First-principles data

PBEsol+U gives an Ag_Cd center in HfAl2CdO6 in P-3m1, #164 (substitution level 1/4) a total spin moment per cell of 1 Bohr magnetons and a maximum local spin moment of 0.423 Bohr magnetons.
GGA-PBE predicts that a Cd_Ga center (site 2 of 4) in AlGa4InSb6 in P3m1, #156 (substitution level 1/12) (remark: doubtful) has a total spin moment per cell of 0.224 Bohr magnetons and a maximum local spin moment of 0.008 Bohr magnetons.
GGA-PBE predicts that a Sc_Ta[0] center in TaScO4 in Cmmm, #65 (cell size N_atoms = 24) (remark: doubtful: the moment doesn't fit the electron count, so bands are partly filled on this k-mesh) has a total spin moment per cell of 0.884 Bohr magnetons and a maximum local spin moment of 0.143 Bohr magnetons.
GGA-PBEsol gives a Cu_i[0] center in SnSi7 in Cmm2, #35 (cell size N_atoms = 24) (remark: doubtful) a total spin moment per cell of 0.002 Bohr magnetons and a maximum local spin moment of 0.000 Bohr magnetons.
PW91 predicts that a Vac_P[0] center (site 6 of 6) in β-RuP4 in P-1, #2 (cell size N_atoms = 30) (remark: doubtful) has a total spin moment per cell of 0.331 Bohr magnetons and a maximum local spin moment of 0.141 Bohr magnetons.
r²SCAN predicts that a Vac_Al[0] center (site 4 of 4) in Al2InN3 in P3m1, #156 (cell size N_atoms = 48) (remark: doubtful: the moment doesn't fit the electron count, so bands are partly filled on this k-mesh) has a total spin moment per cell of 2.281 Bohr magnetons and a maximum local spin moment of 0.439 Bohr magnetons.
PBE+D3(BJ) gives a Se_As center in wurtzite AlAs in P63mc, #186 (substitution level 1/18) (remark: doubtful) a total spin moment per cell of 0.000 Bohr magnetons and a maximum local spin moment of 0.000 Bohr magnetons.
SCAN gives Fe substituting for Ga (site 1 of 3) in Ga3Al2As5 in Cm (1 in 9) a total spin moment per cell of 5 Bohr magnetons and a maximum local spin moment of 3.583 Bohr magnetons.
GGA-PBE predicts that a Vac_Ga[0] center (site 1 of 2) in Sc2GaN3 in P3m1, #156 (cell size N_atoms = 36) has a total spin moment per cell of 3 Bohr magnetons and a maximum local spin moment of 0.576 Bohr magnetons.
GGA-PBE gives Ru substituting for Ta in K2TaNbO6 in Fm-3m (1 in 4) a total spin moment per cell of 3.001 Bohr magnetons.
GGA-PBE gives an As_S center in PbFCl-type ZrOS (substitution level 1/8) (remark: doubtful) a total spin moment per cell of 0.258 Bohr magnetons and a maximum local spin moment of 0.040 Bohr magnetons.
GGA-PBEsol gives a Bi_Sn center in SnSiO4 in Cmmm, #65 (substitution level 1/8) (remark: doubtful) a total spin moment per cell of 0.172 Bohr magnetons and a maximum local spin moment of 0.022 Bohr magnetons.
optB88-vdW gives As substituting for Se (site 5 of 7) in Sn4SSe7 in P3m1 (1 in 21) (remark: doubtful) a total spin moment per cell of 0.002 Bohr magnetons and a maximum local spin moment of 0.001 Bohr magnetons.
GGA-PBEsol predicts that a F_O center in rutile TiO2 (substitution level 1/16) (remark: doubtful) has a total spin moment per cell of 0.270 Bohr magnetons and a maximum local spin moment of 0.034 Bohr magnetons.
rev-vdW-DF2 predicts that a Ga_Sn center in alpha-SnS in Pnma, #62 (12.5% Ga doping) (remark: doubtful) has a total spin moment per cell of 0.125 Bohr magnetons and a maximum local spin moment of 0.033 Bohr magnetons.
PBE+D3 gives a Se_I center (site 1 of 2) in 4H-CdI2 (substitution level 1/16) (remark: doubtful) a total spin moment per cell of 1 Bohr magnetons.
GGA-PBE gives a P_Se center (site 1 of 2) in PtSnS2Se2 in P3m1, #156 (substitution level 1/8) (remark: doubtful: the moment doesn't fit the electron count, so bands are partly filled on this k-mesh) a total spin moment per cell of 0.778 Bohr magnetons and a maximum local spin moment of 0.208 Bohr magnetons.
HSE gives an In_Zn center (next to 1 S and 3 Se) in Zn2SSe in P3m1, #156 (substitution level 1/18) (remark: doubtful) a total spin moment per cell of 1 Bohr magnetons.
r²SCAN gives a C_i[0] center in stannite-type SnFeCu2Se4 (cell size N_atoms = 32) (remark: doubtful) a total spin moment per cell of 0.611 Bohr magnetons.
LDA gives an I_Se center (site 1 of 3) in a sheet of Sb2Se3 (8.33% I doping) (remark: doubtful) a total spin moment per cell of 0.333 Bohr magnetons and a maximum local spin moment of 0.086 Bohr magnetons.
GGA-PBEsol gives an In_Zn center (site 5 of 6) in Zn6S5Se in P3m1, #156 (substitution level 1/18) (remark: doubtful: the moment doesn't fit the electron count, so bands are partly filled on this k-mesh) a total spin moment per cell of 0.875 Bohr magnetons and a maximum local spin moment of 0.216 Bohr magnetons.
GGA-PBE predicts that a Pb_Al center in AlLaO3 in I4/mcm, #140 (substitution level 1/8) has a total spin moment per cell of 0.996 Bohr magnetons and a maximum local spin moment of 0.285 Bohr magnetons.
GGA-PBE predicts that a Vac_Cd[0] center (next to 4 Se) in Cd2Mg2Se3Te in P3m1, #156 (cell size N_atoms = 32) (remark: doubtful) has a total spin moment per cell of 0.471 Bohr magnetons and a maximum local spin moment of 0.092 Bohr magnetons.
GGA-PBE predicts that P substituting for S (next to 2 Mg and 2 Zn) in MgZn3S4 in Pmm2 (under +3% of biaxial strain in the (001) plane, 6.25% P) (remark: doubtful: the moment doesn't fit the electron count, so bands are partly filled on this k-mesh) has a total spin moment per cell of 0.897 Bohr magnetons and a maximum local spin moment of 0.223 Bohr magnetons.